Calculated properties

Compound, Space group, Case, Theory, Remark, Surface energy [J/m2]
tricobalt boride(100) slab, Pnma, 7.6 Å slab, r2SCAN+rVV10, doubtful: it includes the strain energy of another functional's geometry, 3.21
LiFeAl2O6(010) slab, C2/m, 16.8 Å slab, r2SCAN+rVV10, not the ground state; doubtful: it includes the strain energy of another functional's geometry, 1.68
ordered MgGe0.5Si0.5N2(010) slab, Pmn2_1, 11.4 Å slab, DFT (r2SCAN), -, 1.54
HfNb11(010) slab, Cmmm, 13.9 Å slab, r2SCAN+SOC, doubtful: it includes the strain energy of another functional's geometry, 2.22
Nb5Se4(110) slab, I4/m, 13.9 Å slab, PET-OMat-S (machine-learned potential), -, 0.47
Y3Au2Ga(110) slab, P4/mmm, 10.0 Å slab, DFT (PBEsol), -, 1.13
La2Y4Sn3O2, I4/mmm, "(101) surface, 9.1 Å film", DFT (r2SCAN), -, 1.01
BaAgInP2(100) slab, C2/m, 12.9 Å slab, hybrid DFT (HSE06), -, 0.30